## IrPt3Ag4As (iridium platinum silver arsenide) (Amm2)
r2SCAN+rVV10 results
formation energy from the elements: 0.00 eV/atom

## ScHS (I4_1md)
r2SCAN results
formation energy from the elements: -1.55 eV/atom

## InGaSe3 (indium gallium selenide) (P6_1)
r2SCAN+rVV10 results
formation energy from the elements: -0.69 eV/atom

## Tl3VO4 (Imm2)
r2SCAN+rVV10 results
formation energy from the elements: -1.69 eV/atom